Calculated properties

[r²SCAN+rVV10//rev-vdW-DF2] the reaction MoBr4* → MoBr3* + Br* on Mo(110) precovered with 10.7 Si per nm², 1.12 nm² cell (remark: the same calculation in rev-vdW-DF2 missed its lab check on clean surfaces' barriers; no saddle was found on the path; the top lies below the separated reactants or products): E_a along the proposed path (from the adsorbed reactant) = -0.01 eV, E_max of the proposed path vs. gas-phase reactant = -2.59 eV
[PBEsol ΔSCF on r²SCAN+rVV10 geometries] pristine cobalt (0001) substrate, surface Co atom (bonded to 9 Co, and to O of the adsorbate; 0.1 Å above the adsorbate-free surface's top heavy atom; one of 2 alike) beside intact adsorbed EtCOOH, at a coverage of 1.19/nm² (remark: its lab check passed, but had no case like this; its calibration, in a metal, may not carry over; about the mean of a spin-split line): binding energy of the Co 2p3/2 photoemission line (zero at the Fermi level, calibrated using one measured line) = 778.10 eV
[HSE06 ΔSCF on r²SCAN geometries] a-InGaZnO (In:Ga:Zn = 5:1:3), Zn atom (neighbours O at 1.92, 1.95 and 1.98 Å; H at 1.77 Å; nearest metal In at 2.98 Å; 1.76 Å from the defect) at an O vacancy holding one H (charge -1; as H on metal; the missing O was bonded to 4 In; nearest metals In at 1.7 Å, In at 1.8 Å, In at 2.2 Å, In at 2.4 Å and Zn at 3.2 Å) (remark: not checked against measurements; a learned potential made the glass; it may ionize in a larger cell; metals trap two of the electrons, and in HSE06 such forms are almost never as stable as charge +1; without the cell's charged background, about 0.2 eV higher per unit of positive charge): ΔBE(Zn 2p) relative to the Zn mean in the defect-free film = -0.21 eV
[rev-vdW-DF2//r²SCAN+rVV10] GeH4 on Cl-terminated Si(111), all top-layer Si dangling bonds capped by Cl, intact molecule, surface coverage 0.87 nm^-2 (remark: not checked against measurements): adsorption energy E_ads (negative = exothermic) = -0.14 eV
[rev-vdW-DF2] decomposition of surface-bound N2O to surface-bound N2 and O on Ir(111) with 7.8 coadsorbed CO per nm², cell cross-section 1.03 nm^2 (remark: not checked against measurements; the layer rearranges into a higher form than its reference, and a lower one may exist): ΔE_r (each adsorbed species calculated separately) = -2.03 eV
[PBEsol + Kubo-Greenwood] CoSi2 (cobalt disilicide) [Fm-3m, cubic], disorder due to antisite defects, order parameter η = 0.50 (η = 1 ordered, η = 0 random), parallel initial spins, ions fixed at their sites, isotropic average over directions (remark: not checked against measurements; the lattice partly rebuilt itself on relaxing; a cell changed shape, which a film might not allow; not fully relaxed): spin-up residual resistivity (spin parallel to the initial moments) = 370 μΩ·cm, single-spin-channel residual resistivity ρ_0 (spin antiparallel to the initial magnetisation) = 390 μΩ·cm
[HSE06] InGaZnO4 (indium gallium zinc oxide) [P2/m, monoclinic], Rh on the Ga site, Ga and Zn ordered in rows, charge -1, spin 1/2, about Cs symmetry, nucleus: Zn with 4 O at 1.95 to 1.99 Å, 3.14 Å from the atom with the most spin, mean of 2 alike (remark: the sign means little, as η is near 1): zinc-67 nuclear quadrupole coupling constant (NQCC) = 7.55 MHz, asymmetry parameter of the electric-field-gradient (EFG) tensor = 0.93
[DD-RSH-CAM] ordered ZnSe0.25S0.75 [P-43m, cubic], Cr on the Zn site, atomically ordered alloy (remark: less sure for a partly filled d or f shell; this method missed its lab check): E(+1/0) - E_VBM = 0.78 eV, E_CBM - E(+1/0) = 2.92 eV, E(0/-1) - E_VBM = 3.24 eV, E_CBM - E(0/-1) = 0.47 eV
[r2SCAN] zinc-blende SiGe [F-43m], B on Ge's site next to P on Ge's site, an ordered alloy, charge 0, Cs symmetry, local vibrational mode: the 9th highest of 10, in a phonon gap (remark: its lab check passed, but had no case like this): harmonic frequency ω = 289 1/cm, mode wavenumber in the harmonic approximation (defect B as B-10 rather than B-11) = 291 1/cm
[HSE06] CdI2-type hafnium(IV) sulfide, Pt interstitial defect, μ_i = μ_i(pure element) for every species (remark: a lower state may be missing; a hybrid suits this metal reservoir poorly; not checked against measurements): formation energy ΔE_f with the Fermi level at the center of the bandgap = 0.60 eV, thermodynamically stable charge state at E_F = E_VBM + E_g/2 = 0.00 e, defect formation energy of the +2 charge state for E_F at the valence band edge = -0.81 eV, defect formation energy of the 0 charge state for E_F at the valence band edge = 0.60 eV
[ωB97X-D3(BJ)] gaseous YCl2(OtBu)⁻, doublet, anion of: (tert-butoxo)dichloroyttrium: zero-point vibrational energy = 3.462 eV
[a mean-field microkinetic model on RPBE//rev-vdW-DF2 (worse than guessing on published processes)] W growth on W(110) by thermal ALD, half-cycle A: WBr5, half-cycle B: CH3CH2OH, doses: 10 Pa for 2 s then 100 Pa for 10 s, with 5 s purges (remark: this model missed its lab check; no growth of W; that may be false, as this functional puts deposition too far uphill): net areal density of W atoms added per cycle at 100 °C = 0.00 atoms/nm², net areal density of W atoms added per cycle at 200 °C = 0.00 atoms/nm², net areal density of W atoms added per cycle at 300 °C = -0.020 atoms/nm²